Simulation summary

- formation of [ZrF2(H2O)6]²⁺ from [ZrF(H2O)7]³⁺ and F⁻ in aqueous solution with release of H2O: ωB97M-V/SMD//B3LYP-D4 with 12 explicit outer waters (remark: this method missed its lab check; the method's mean absolute error on like measurements is 1.8 log units) log10 of the stability constant at 25 °C 8.8, standard Gibbs free energy of reaction at 25 °C -50.2 kJ/mol
- the aqueous cleavage of the Si-O bond of SiF3-OSi(OSiH3)3 (a cluster model of SiO2) by F⁻, 3 further explicit waters, etchant at 1 mol/L, associative path: LC-ωPBE-D3(BJ)/SMD//B3LYP-D4 (remark: this method missed its lab check) overall free-energy barrier ΔG‡ (25 °C, largest climb from the reactants or any earlier minimum) 41.6 kJ/mol, log10 of the pseudo-first-order Eyring rate constant per bond in s⁻¹ at 25 °C and 1 mol/L etchant 5.5